Computed values

compound	system	theory	remark	common logarithm of the zero-point-corrected back-reaction rate in s⁻¹ at 125 °C	common logarithm of the zero-point-corrected back-reaction rate in s⁻¹ at 400 °C
oxygen vacancy near the GeO2/Ge(001) interface	0.6 Å into the amorphous GeO2 from interface 1, total charge 0, reaction: Ge-Ge + H2O → Ge-OH + H-Ge	r2SCAN+rVV10 + transition-state theory with a kT/h prefactor	one path at one site in one model; an end point may not be fully relaxed; may include a change elsewhere in the stack; not checked against measurements	-0.4	5.2
an O vacancy near the interface of amorphous HfO2 on amorphous InGaZnO4	6.7 Å into the amorphous InGaZnO4 from interface 2, total charge 0, reaction: the O vacancy + H2 → 2 H on its cations	r2SCAN + transition-state theory with a kT/h prefactor	one path at one site in one model; may include a change elsewhere in the stack; the products have a lower arrangement; not checked against measurements	-0.2	5.4
near-interface regular In–O bond, a-Al2O3 on a-InGaZn4O7	2.0 Å into the amorphous InGaZn4O7 from interface 2, total charge 0, reaction: among the atoms of In-O + HF, a step that breaks In-O, Zn-F, Zn-O, Zn-O, O-H and Al-O and forms In-F, Zn-O, Zn-O, Zn-F, O-Al, Al-O and O-H	RPBE + transition-state theory with a kT/h prefactor	one path at one site in one model; a more direct path may be much lower; not checked against measurements	6.8	9.5
Si dangling bond (back-bonded to two Ge and one O) near the HfO2/SiO2/Si0.75Ge0.25(001) interface with Si0.75Ge0.25 strained to Si	0.4 Å into the Si0.75Ge0.25 from interface 4, the lower (001) face of Si0.75Ge0.25 against SiO2, total charge -1, reaction: Si-H + H in a bond of the channel → bare Si + H2	HISS + transition-state theory with a kT/h prefactor	one path at one site in one model; the bonds that change differ from those named; the products have a lower arrangement; the same calculation in HSE06 missed its lab check	3.7	7.7
a Si dangling bond (backed by three Si) near the interface of HfO2/SiO2 on Si(001)	0.6 Å into the Si from interface 4, the lower (001) face of Si against SiO2, total charge 0, reaction: Si• + NH3 → Si-NH2 + H	HSE06 + transition-state theory with a kT/h prefactor	one path at one site in one model; the bonds that change differ from those named; the released atom ends up bonded, not free; the products have a lower arrangement; not checked against measurements	8.3	10.4
dangling bond of O3≡Si• type near the SiO2/Si0.75Ge0.25(001) interface (Si0.75Ge0.25 strained to Si)	3.6 Å into the amorphous SiO2 from interface 2, total charge 0, reaction: Si-H + HF → Si-F + H2	HISS + transition-state theory with a kT/h prefactor	one path at one site in one model; the products have a lower arrangement; not checked against measurements	-22.8	-8.0
a Si dangling bond (backed by two C and one N) near the interface of nitrided SiO2 on 4H-SiC(11-20)	0.6 Å into the 4H-SiC from interface 1, total charge +1, reaction: among the atoms of Si-H, a step that forms C-H	HISS + transition-state theory with a kT/h prefactor	one path at one site in one model; a more direct path may be much lower; the end differs between HSE06 and r2SCAN; the same calculation in HSE06 missed its lab check	10.3	11.6
normal Si-Si bond near the interface between Si(001) and SiO2	0.2 Å into the amorphous SiO2 from interface 2, total charge +1, reaction: Si-H-Si → Si-Si + H on a nearby anion	HISS + transition-state theory with a kT/h prefactor	one path at one site in one model; the products have a lower arrangement; not checked against measurements	-2.8	3.9
near-interface regular oxygen atom, a-HfO2 on a-In3GaZn2O8	2.8 Å into the amorphous In3GaZn2O8 from interface 2, total charge +1, reaction: O-H → H on another O, sought towards the channel's middle	HISS + transition-state theory with a kT/h prefactor	one path at one site in one model; the products have a lower arrangement; not checked against measurements	8.4	10.5
Ge dangling bond with mixed back-bonding (two Si, one Ge) near SiO2-covered relaxed Si0.25Ge0.75(001)	0.9 Å into the Si0.25Ge0.75 from interface 1, total charge 0, reaction: Ge-H → bare Ge + H in a nearby bond	r2SCAN + transition-state theory with a kT/h prefactor	one path at one site in one model; the products have a lower arrangement; the same calculation in HSE06 missed its lab check	9.1	10.9
As DB (AsGaIn back-bonded) near Al2O3/In0.5Ga0.5As(001) with As termination	1.4 Å into the In0.5Ga0.5As from interface 2, the lower As-terminated (001) face of In0.5Ga0.5As against Al2O3, total charge 0, reaction: among the atoms of As• + HF, a step that breaks As-H and forms As-H	HISS + transition-state theory with a kT/h prefactor	one path at one site in one model; a more direct path may be much lower; the dangling bond's spin starts on another atom; more than one step, with one saddle converged; the products have a lower arrangement; not checked against measurements	-16.9	-4.5
a Si dangling bond (backed by three Si) near the interface of Si2N2O on Si(001)	1.0 Å into the Si from interface 2, total charge 0, reaction: Si• + H2 → Si-H + H	RPBE + transition-state theory with a kT/h prefactor	one path at one site in one model; the released atom ends up bonded, not free; an end point may not be fully relaxed; the path dips below its end; the same calculation in HSE06 missed its lab check	2.9	7.2
a Si dangling bond (backed by two N and one O) near the interface of Si4O5N2 on Si(001)	4.1 Å into the amorphous Si4O5N2 from interface 1, total charge 0, reaction: Si-Cl + H2O → Si-OH + HCl	HISS + transition-state theory with a kT/h prefactor	one path at one site in one model; an end point may not be fully relaxed; not checked against measurements	1.6	6.4
oxygen vacancy close to the interface between amorphous Al2O3 and (-201) β-Ga2O3	1.1 Å into the β-Ga2O3 from interface 1, total charge +2, reaction: H in the O vacancy + H on a nearby anion → the vacancy + H2	r2SCAN + transition-state theory with a kT/h prefactor	one path at one site in one model; not checked against measurements	10.5	11.7
near-interface regular oxygen atom, a-Al2O3 on a-InGaZnO4	1.4 Å into the amorphous Al2O3 from interface 2, total charge +1, reaction: among the atoms of O-H, a step that breaks In-O, In-O, In-O, Zn-O, O-Al, O-H, Al-O and Al-O and forms In-O, In-O, In-O, O-Al, O-Al and O-H	HISS + transition-state theory with a kT/h prefactor	one path at one site in one model; a more direct path may be much lower; may include a change elsewhere in the stack; the products have a lower arrangement; not checked against measurements	-0.8	5.1
N dangling bond (backed by three Si) near the interface of Si3N4 on Si(111)	5.2 Å into the amorphous Si3N4 from interface 1, total charge 0, reaction: N• + H2 → N-H + H	LC-ωPBE + transition-state theory with a kT/h prefactor	one path at one site in one model; not checked against measurements	5.6	8.8
near-interface Ga dangling bond with three N back-bonds at Al2O3/Al0.25Ga0.75N(0001)	0.9 Å into the Al0.25Ga0.75N from interface 1, the Ga face, (0001), of Al0.25Ga0.75N against Al2O3, total charge 0, reaction: Ga• + HF → Ga-F + H	HSE06 + transition-state theory with a kT/h prefactor	one path at one site in one model; the released atom ends up bonded, not free; not checked against measurements	5.5	8.7
oxygen vacancy near the a-HfO2/a-SiO2 interface	1.5 Å into the amorphous SiO2 from interface 1, total charge 0, reaction: the O vacancy + H2 → 2 H on its cations	RPBE + transition-state theory with a kT/h prefactor	one path at one site in one model; the H2 is bound to the site; not checked against measurements	4.1	7.9
an O vacancy near the interface of amorphous Al2O3 on amorphous InGa3Zn2O8	0.7 Å into the amorphous Al2O3 from interface 1, total charge 0, reaction: the O vacancy + H2 → 2 H on its cations	r2SCAN+rVV10 + transition-state theory with a kT/h prefactor	one path at one site in one model; not checked against measurements	-13.0	-2.2
N-Si2 dangling bond near the polar GaN/Si3N4 interfaces	2.7 Å into the amorphous Si3N4 from interface 1, the Ga face, (0001), of GaN against Si3N4, total charge 0, reaction: N-H + H′2 → N-H′ + HH′	r2SCAN+rVV10 + transition-state theory with a kT/h prefactor	one path at one site in one model; the bonds that change differ from those named; more than one step, with one saddle converged; not checked against measurements	-3.5	3.4
an O vacancy near the interface of amorphous HfO2 on amorphous In2O3	6.5 Å into the amorphous In2O3 from interface 1, total charge 0, reaction: the O vacancy + H2 → 2 H on its cations	HSE06 + transition-state theory with a kT/h prefactor	one path at one site in one model; an end point may not be fully relaxed; more than one step, with one saddle converged; the path dips below its end; not checked against measurements	4.1	8.0
an As dangling bond (backed by two Ga and one As) near the interface of Al2O3 on As-terminated GaAs(001)	1.6 Å into the GaAs from interface 2, the lower As-terminated (001) face of GaAs against Al2O3, total charge 0, reaction: As• + H2 → As-H + H	HSE06 + transition-state theory with a kT/h prefactor	one path at one site in one model; the bonds that change differ from those named; the released atom ends up bonded, not free; not checked against measurements	10.5	11.7
oxygen vacancy near the a-HfO2/a-InGaZn4O7 interface	1.0 Å into the amorphous HfO2 from interface 1, total charge 0, reaction: the O vacancy + H2 → 2 H on its cations	HSE06 + transition-state theory with a kT/h prefactor	one path at one site in one model; not checked against measurements	-8.0	0.8
SiO2 on Si0.5Ge0.5(001) with the in-plane lattice parameter of the Si0.5Ge0.5 fixed to that of Si	Si dangling bond (backed by two Si and one Ge, a centre of the Pb family) near the interface, 0.9 Å into the Si0.5Ge0.5 from interface 1, total charge +1, reaction: Si-H + H on an anion → bare Si + H2	HISS + transition-state theory with a kT/h prefactor	one path at one site in one model; the same calculation in HSE06 missed its lab check	10.3	11.6
S vacancy near the interface of a-Al2O3 on ML MoS2	1.5 Å into the monolayer MoS2 from interface 1, total charge +1, reaction: H in the S vacancy → the vacancy + H on a nearby anion	HISS + transition-state theory with a kT/h prefactor	one path at one site in one model; an end point may not be fully relaxed; the path dips below its end; not checked against measurements	-20.8	-6.8
N-Ga3 dangling bond near the polar GaN/SiO2 interfaces	1.0 Å into the GaN from interface 2, the N face, (000-1), of GaN against SiO2, total charge 0, reaction: N• + H2 → N-H + H	HISS + transition-state theory with a kT/h prefactor	one path at one site in one model; the products have a lower arrangement; not checked against measurements	-1.2	4.8
oxygen vacancy near the a-HfO2/a-InGa3Zn2O8 interface	2.6 Å into the amorphous InGa3Zn2O8 from interface 2, total charge +2, reaction: H in the O vacancy + H on a nearby anion → the vacancy + H2	r2SCAN + transition-state theory with a kT/h prefactor	one path at one site in one model; not checked against measurements	10.5	11.7
oxygen vacancy near the a-SiO2/a-InGaZnO4 interface (model 2)	1.2 Å into the amorphous InGaZnO4 from interface 1, total charge 0, reaction: the O vacancy + H2 → 2 H on its cations	HSE06 + transition-state theory with a kT/h prefactor	one path at one site in one model; an end point may not be fully relaxed; the products have a lower arrangement; not checked against measurements	2.0	6.7
an O vacancy near the interface of amorphous Al2O3 on ZnO(11-20)	0.5 Å into the amorphous Al2O3 from interface 1, total charge +2, reaction: H in the O vacancy + H on a nearby anion → the vacancy + H2	HISS + transition-state theory with a kT/h prefactor	one path at one site in one model; the products have a lower arrangement; not checked against measurements	9.0	10.8